According to r²SCAN, FeAlGe (I4mm) has a shear modulus of 84.2 GPa, a Young's modulus of 209 GPa, a Poisson's ratio (μ) of 0.24, a crystal density of 6.57 g/cm³, an inverse volume compressibility of 134 GPa and a universal anisotropy of 1.0.
At the r²SCAN level, NiPd14Au (Amm2) shows an electronic density of states at the Fermi level N(EF) of 1.08 per eV per atom.